Simulation summary

We ran B1WC on Ga4NAs2Sb in I-42m, #121 (under an applied pressure of 1 GPa) and found that its calculated minimum direct energy gap is 1.296 eV. We ran LDA on Mo3S5Te in P31m, #157 (in the Hf3S5Te lattice) (remark: doubtful: a control may not isolate what it is meant to, or may not be quite as described) and found that its density of states within about 0.2 eV of the Fermi energy is 0.651 states/eV per atom. We ran HSE06 on the barium magnesium copper phosphide Ba3Mg2Cu2P4 in P-3m1, #164 and found that its calculated E_gap is 0.83 eV. We ran PBEsol+DMFT on the lanthanum copper oxide LaCuO3 in R-3c, #167 ([0001] axis strained uniaxially by +2.4%) and found that its largest paramagnetic-state d-shell local moment at long times is 0.103 Bohr magnetons, its largest unscreened (instantaneous) d-shell local moment is 0.941 Bohr magnetons and its quasiparticle mass enhancement factor m*/m_b is 1.318. We ran r²SCAN+D4 on Ba2CaCdC4O12 in Pm, #6 (remark: doubtful) and found that its harmonic mean of the directional hole effective masses is 2.622 m_e. When In4BNP4 in R3m, #160 (in the Ga4BNP4 lattice) is calculated with r2SCAN, the ⟨d_NN⟩ is 2.123 Å and the avg. 1NN shell distance (In site) is 2.256 Å. When ordered Ge0.375Si0.625 in R3m, #160 is calculated with PBEsol, the volume per atom is 21.0 Å³/atom. We ran PBEsol+DMFT on IrRhCdGa in F-43m and found that its largest paramagnetic-state d-shell local moment at long times is 0.047 Bohr magnetons, its largest unscreened (instantaneous) d-shell local moment is 1.135 Bohr magnetons and its quasiparticle mass enhancement factor m*/m_b is 1.067. When Ti4Si2CN in P-3m1 is calculated with PBEsol, the lowest zone-center optical phonon frequency (negative if imaginary) is 123.0 cm⁻¹. We ran PET-OMat-S (machine-learned potential) on the rhodium antimonide Rh5Sb3 in Cmmm, #65 (remark: without LO-TO splitting) and found that its highest Γ-point phonon frequency is 232 cm⁻¹. We ran LDA on the titanium manganese rhodium germanide TiMnRhGe in F-43m, #216 (ε_biax = +0.8% in the (001) plane) and found that its strain energy is 2.119 meV per atom and its ⟨σ_∥⟩ (tension positive) is 3.356 GPa. When intermetallic Rb2SrIn in P4/mmm, #123 is calculated with HSE06, the calculated E_gap is 0.00 eV. We ran rVV10 on ordered LaGa0.5Al0.5 in R3m, #160 (remark: doubtful) and found that its c-axis length is 17.40 Å. When YCo2Ag in P4/mmm is calculated with LDA, the density of states within about 0.2 eV of the Fermi energy is 1.173 states/eV per atom, the average v_F is 2.119 10⁵ m/s, the spin polarization near the Fermi level is -81.37 % and the maximum local spin moment is 0.860 Bohr magnetons. Experiment gives SiO2 (amorphous) a bulk modulus of 36 GPa (adiabatic). We ran r2SCAN on SiO2 in I4_1/amd, #141 and found that its B_0 is 253 GPa. We ran r2SCAN on CsNa2Sb in Fm-3m and found that its m_e* is 0.30 m_e.